{"compound": "delafossite GaCuO2", "space_group": "R-3m, #166", "method": "r²SCAN", "hole polaron binding energy (Fröhlich model) [meV]": 127, "Fröhlich binding energy for electrons [meV]": 54}
{"compound": "barium titanium molybdenum oxide (Ba3Ti2MoO9)", "space_group": "C2/m, #12", "method": "r2SCAN+U", "root mean square displacement (RMSD) of Ba along the crystallographic a axis at 298 K [Å]": 0.070, "RMS atomic displacement (Ba, b axis, 298 K) [Å]": 0.071, "298 K rms displacement ⟨u_c²⟩^(1/2) of barium atoms [Å]": 0.071, "root mean square displacement (RMSD) of Ti along the crystallographic a axis at 298 K [Å]": 0.068, "RMS atomic displacement (Ti, b axis, 298 K) [Å]": 0.073, "298 K rms displacement ⟨u_c²⟩^(1/2) of titanium atoms [Å]": 0.068}
{"compound": "rubidium palladium hydride (Rb2PdH4)", "space_group": "P4_2/mnm, #136", "method": "r²SCAN", "vib. free energy (50 K) [meV per atom]": 111, "vib. free energy (100 K) [meV per atom]": 107, "vib. free energy (200 K) [meV per atom]": 90, "vib. free energy (298 K) [meV per atom]": 67, "vib. free energy (600 K) [meV per atom]": -33, "vib. free energy (1000 K) [meV per atom]": -212}
{"compound": "bismuth telluride (Bi2Te3)", "space_group": "P-3m1, #164", "method": "r2SCAN+rVV10", "average on-site IFC (Bi) [N/m]": 73, "average on-site IFC (Te) [N/m]": 66}
{"compound": "Cd2HgTe2Se", "space_group": "Cmc2_1, #36", "method": "r2SCAN+rVV10", "highest lattice vibrational frequency [cm-1]": 195, "highest Γ-point LO phonon wavenumber [cm-1]": 195, "phonon band center [cm-1]": 101, "first-moment Debye temperature [K]": 195, "widest phononic band gap [cm-1]": 16, "zero-point vibrational energy [meV per atom]": 18.9}
{"compound": "calcium titanium nitride (CaTiN2)", "space_group": "Pmmn, #59", "system": "negative charge carriers (e⁻)", "method": "HSE06 + spin-orbit coupling", "peak thermoelectric power factor per relaxation time at 300 K [×10¹⁰ W/(m K² s)]": 7.6, "peak thermoelectric power factor per relaxation time at 600 K [×10¹⁰ W/(m K² s)]": 14, "peak thermoelectric power factor per relaxation time at 900 K [×10¹⁰ W/(m K² s)]": 20}
{"compound": "Mg2IrAg2", "space_group": "I4/mmm", "method": "PBEsol + spin-orbit coupling", "ħω_p [eV]": 5.7, "⟨v_F²⟩^(1/2) [×10⁶ m/s]": 0.83, "ω_log [meV]": 10, "ħω̄_2 [meV]": 16, "EPC constant λ × second moment of the phonon energy ⟨ω²⟩ [meV²]": 59, "phonon energy at which the cumulative electron-phonon coupling λ(ω) reaches half its total [meV]": 10}
{"compound": "CsFeS2O8", "space_group": "P-3, #147", "method": "r2SCAN+U", "average on-site IFC (Cs) [N/m]": 33, "average on-site IFC (Fe) [N/m]": 247, "average on-site IFC (S) [N/m]": 1206, "average on-site IFC (O) [N/m]": 363}
{"compound": "barium silver gold sulfide (BaAgAuS2)", "space_group": "Cmme, #67", "method": "r²SCAN", "position of the strongest infrared absorption band [cm-1]": 109, "IIR of the strongest band [km/mol]": 329, "sum of infrared (IR) band intensities [km/mol]": 1323, "highest polar longitudinal optical phonon frequency [cm-1]": 346}
{"compound": "delafossite NbCuN2", "system": "Cu 2p3/2", "method": "HSE06", "BE relative to the VBM [eV]": 929.54}
{"compound": "lithium strontium tin sulfide (Li2SrSnS4)", "space_group": "I-42m, #121", "method": "r²SCAN", "298 K rms displacement ⟨u_c²⟩^(1/2) of sulfur atoms [Å]": 0.122, "rms vibrational amplitude of sulfur in a direction perpendicular to c at 298 K [Å]": 0.105}
{"compound": "strontium zinc phosphide (Sr2ZnP2)", "space_group": "Cmc2_1, #36", "method": "r2SCAN+rVV10", "theoretical minimum direct band gap [eV]": 1.18}